Simulation summary

Task: estimate the HISS result for an O vacancy with added N near the interface of amorphous HfO2 on amorphous In2O3 (0.0 Å into the amorphous HfO2 from interface 1) (remark: one site in one model; shallow levels aren't counted; the defect moves or rebonds away from this site; includes a wider rearrangement of the stack; a more oxidized form may be more stable; its depth differs with its charge).
Answer: stable charge with the Fermi level at the VBM of amorphous In2O3 5 e